| crystal | space group | case | functional | remark | result |
|---|---|---|---|---|---|
| ZnMoN2 | P3m1 | - | r2SCAN meta-GGA | - | density of states within about 0.4 eV of the Fermi level 0.467 states/eV per atom; energy relative to the P63/mmc order 466.3 meV/atom |
| Ir-Cu compound IrCu11 | P-62m | biaxial ε∥ = +1.5%, (11-20) plane | r2SCAN meta-GGA | - | density of states within about 0.4 eV of the Fermi level 0.407 states/eV per atom; energy relative to the unstrained cell 3.377 meV/atom; mean in-plane stress, positive in tension 3.411 GPa |
| WSi2C3 | Cmc2_1 | - | GGA-PBEsol | - | density of states within about 0.4 eV of the Fermi level 0.234 states/eV per atom |
| Pd8SbP2 | C2/m | - | BEEF-vdW | - | density of states within about 0.4 eV of the Fermi level 0.395 states/eV per atom |
| Ga6InN4As3 | R3m | under biaxial strain of +1% in the (0001) plane, other dimensions fixed | r2SCAN meta-GGA | - | density of states within about 0.4 eV of the Fermi level 0.089 states/eV per atom; energy relative to the unstrained cell 2.438 meV/atom; mean in-plane stress, positive in tension 2.337 GPa |
| V3Se | I-42m | - | GGA-PBEsol | - | density of states within about 0.4 eV of the Fermi level 0.934 states/eV per atom |
| cesium praseodymium cadmium selenide (CsPrCdSe3) | Cmcm | biaxial ε∥ = -1%, (001) plane | GGA-PBEsol | - | density of states within about 0.4 eV of the Fermi level 0.938 states/eV per atom; spin polarisation near the Fermi level 99.99 %; largest spin moment on one atom 2.032 μB; mean in-plane stress, positive in tension -0.543 GPa |
| HfSbTe4 | P2/m | - | rev-vdW-DF2 | - | density of states within about 0.4 eV of the Fermi level 0.495 states/eV per atom; energy relative to the C2/m order with 67% unlike pairs 5.967 meV/atom |
| iron nickel boride (Fe2NiB) | I-4 | +4.5% uniaxial deformation along [100], cell otherwise fixed | HSE06 hybrid DFT | - | density of states within about 0.4 eV of the Fermi level 0.321 states/eV per atom; spin polarisation near the Fermi level -38.91 %; largest spin moment on one atom 3.210 μB |
| chromium titanium tungsten nitride (Cr2TiW2N5) | P-6m2 | P-6m2 site ordering, fraction of unlike pairs = 0% | r2SCAN meta-GGA | - | density of states within about 0.4 eV of the Fermi level 0.704 states/eV per atom |
| Ba2CoPtN | P4/mmm | at 4 GPa | r2SCAN meta-GGA | doubtful: the average over energy may be far from the value at the Fermi level itself, and can even change the other way | density of states within about 0.4 eV of the Fermi level 0.318 states/eV per atom |
| Fe3Ir8 | C2/m | +1.12% shear strain between [001] and [010] | HSE06 hybrid DFT | - | density of states within about 0.4 eV of the Fermi level 0.483 states/eV per atom; spin polarisation near the Fermi level 5.16 %; largest spin moment on one atom 3.514 μB |
| Pt-Cu-Zn compound Pt3CuZn4 | Cmcm | - | r2SCAN meta-GGA | - | density of states within about 0.4 eV of the Fermi level 0.246 states/eV per atom |
| Mo-Co compound Mo7Co6 | R-3m | +4.5% axial strain in the [1-100] direction | MS-PBEl | - | density of states within about 0.4 eV of the Fermi level 0.969 states/eV per atom |
| Ba-Mg-La-Fe compound BaMg2LaFe | Imma | C2/m-type ordering | GGA-PBEsol | - | density of states within about 0.4 eV of the Fermi level 0.778 states/eV per atom; energy relative to the P4/mmm order 36.05 meV/atom |
| C12Br8N4S2 | C2/m | - | SOGGA | - | density of states within about 0.4 eV of the Fermi level 0.248 states/eV per atom |